Simulation summary

low-cristobalite SiO2 (101) facet terminated by single silanols at 4.9/nm², C atom (in a molecule with no bond to the surface; bonded to H and 2 C; one of 5 alike) of intact adsorbed aniline, areal coverage of 0.61 per square nanometer by HSE06 ΔSCF on r2SCAN+rVV10 geometries (remark: not checked against measurements) -> core-level C 1s binding-energy shift (relative to C bonded to H and 2 C in gaseous aniline, a mean over 5 such atoms) 0.32 eV